Calculated properties

crystal & case & functional & remark & result \\
\hline
CN on CH$_{3}$C-precovered Rh(111) (5.0 CH$_{3}$C/nm²) & cell cross-section 1.01 nm^2 & rev-vdW-DF2 & this method missed its lab check on clean surfaces & formation energy taking CH$_{4}$(g), NH$_{3}$(g) and H$_{2}$(g) as reference states 2.04 eV; coverage-induced change in adsorption energy from the clean surface (positive if weaker) -0.17 eV \\
CH* on Si-precovered Ir(111), 16.5 Si nm⁻² & cell cross-section 1.03 nm^2 & RPBE//rev-vdW-DF2 & the same calculation in rev-vdW-DF2 missed its lab check on clean surfaces; the surface itself rearranges; the layer rearranges into a lower form than its reference; the layer has a lower arrangement that the search missed; the layer is metastable & reaction energy of formation from gaseous CH$_{4}$ and gaseous H$_{2}$ 0.44 eV; coverage-induced change in adsorption energy from the clean surface (positive if weaker) -0.38 eV \\
Sc(C2H5)Cp2 adsorbed on Al/Sc-terminated Al3Sc(111) & - & rev-vdW-DF2 & this method missed its lab check; some starts fell apart, so it may be short-lived & E$_{f}$ [reference phases: Sc(s), CH$_{4}$(g), H$_{2}$(g)] 9.42 eV \\
AlFI$_{3}$(ads) on RhAl(110) with Al/Rh termination & - & optB88-vdW//rev-vdW-DF2 & the same calculation in rev-vdW-DF2 missed its lab check; an adsorbate has partly split; some starts fell apart, so it may be short-lived & E$_{f}$ (vs. Al(s), HF(g), HI(g), H$_{2}$(g)) -7.95 eV \\
one Cl atom replacing one O atom in amorphous In-Ga oxide (In:Ga atomic ratio 1:2) & O site whose first shell was Ga at 1.88, 1.94, 2.03 and 2.07 Å, electron chemical potential at the CBM, atomic chemical potentials set by ½Cl$_{2}$ and ½O$_{2}$ & HISS & a learned potential made the glass; not checked against measurements; one site in one model; includes a lasting rearrangement of the glass & defect formation energy, q = +1 4.04 eV; defect formation energy, q = -1 4.39 eV \\
Ru(0001) with adsorbed CH$_{3}$C(C)C(CH)O & - & optB88-vdW//rev-vdW-DF2 & the same calculation in rev-vdW-DF2 missed its lab check & formation energy taking CH$_{4}$(g), H$_{2}$O(g) and H$_{2}$(g) as reference states 4.56 eV \\
one F atom replacing one O atom in amorphous Ga-Zn oxide (Ga:Zn atomic ratio 5:1) & O site originally coordinated by three Ga at 1.84, 1.92 and 1.96 Å, Fermi level at the CBM, relative to ½F$_{2}$ and ½O$_{2}$ & HISS & a learned potential made the glass; not checked against measurements; one site in one model & defect formation energy, q = +1 0.43 eV; defect formation energy, q = -1 0.81 eV \\
interstitial O in amorphous In-Zn oxide (In:Zn = 1:5) & at a site where it rests at charge 0 as a peroxide ion, with O bonded to Zn at 2.05 Å, In at 2.39 Å, and O bonded to Zn at 2.03 Å, Zn at 2.22 Å, Fermi level at the conduction band minimum, against ½O2 & HSE06 hybrid DFT & a learned potential made the glass; not checked against measurements, and a related check on crystals missed; a single hole may be bound too weakly; one site in one model & defect formation energy, q = -1 0.56 eV \\